Calculated properties

PBE run on Pb₂SSe (space group R3̄m, #166), (0001)-plane biaxial strain: -0.75% finished: ε_⊥ (normal to the (0001) plane) = 0.752 %